Al adatom on CsCl-type IrAl(110), one per surface cell, 101 Å² surface supercell; DFT-r2SCAN (remark: not checked against measurements; a wider cell would probably scatter more); fraction of reflected electrons that keep their in-plane wavevector: 0.92; fraction of electrons reflected into another band: 0.06
amorphous multicomponent oxide with In, Ga and Zn cations in a mole ratio of 4:1:1, O atom (bonded to 3 In and 1 Zn; 3.65 Å from the defect) at an O vacancy holding one H (charge -1; as H on metal; the missing O was bonded to 3 In and 1 Ga; nearest metals In at 1.6 Å, In at 1.7 Å, In at 2.5 Å, In at 3.3 Å and In at 3.4 Å); DFT-r2SCAN (remark: such values missed their lab check; a learned potential made the glass; it may ionize in a larger cell; metals trap two of the electrons, and in HSE06 such forms are almost never as stable as charge +1); quadrupole coupling C_Q of ¹⁷O: 2.49 MHz; field-gradient asymmetry η: 0.35
amorphous multicomponent oxide with In, Ga and Zn cations in a mole ratio of 2:1:2, O atom (bonded to 4 In at 2.14 to 2.28 Å), quenched structure 4, no defects; DFT-r2SCAN (remark: such values missed their lab check; a learned potential made the glass); quadrupole coupling C_Q of ¹⁷O: -1.95 MHz; field-gradient asymmetry η: 0.38
NH2 adsorbed on the bare (111) facet of Pt, not dissociated, surface concentration 0.94E14 cm-2; rev-vdW-DF2 (remark: the same calculation in r2SCAN+rVV10 missed its lab check); adsorption energy (negative if bound): -2.73 eV
gallium antimonide (GaSb) (space group F-43m), coherent twin boundary on (111), rotation twin, with 2×10²⁰ mobile holes per cubic centimetre; DFT-r2SCAN (remark: not checked against measurements); fault energy: 22.7 mJ/m²
vapor-phase conversion of ScCl3 and Zn(C2H5)2 into Sc(C2H5)Cl2 and Zn(C2H5)Cl by exchange of ligands; ωB97X-D3(BJ); Sc-C distance (new bond in the first product): 2.11 Å; Sc-C Mayer bond order (new bond in the first product): 1.00; Hirshfeld charge on the Sc in the first product: 0.61 e; Zn-Cl distance (new bond in the second product): 2.11 Å; Zn-Cl Mayer bond order (new bond in the second product): 1.02; Hirshfeld charge on the Zn in the second product: 0.50 e
the gas-phase reaction SiMe3(NEtMe) → SiMe3(NHMe) + C2H4; r2SCAN-D4//PBE0-D3(BJ) (remark: not checked against measurements); reaction enthalpy at 298 K: 79.5 kJ/mol
gas-phase reaction Y(OiPr)3 + NH3 → Y(NH2)(OiPr)2 + iPrOH; ωB97M-V//PBE0-D3(BJ) (remark: not checked against measurements); reaction enthalpy at 298 K: 79.6 kJ/mol; Gibbs energy of reaction at 298 K and 1 bar: 74 kJ/mol; Gibbs energy of reaction at 500 K and 1 bar: 67 kJ/mol; Gibbs energy of reaction at 700 K and 1 bar: 60 kJ/mol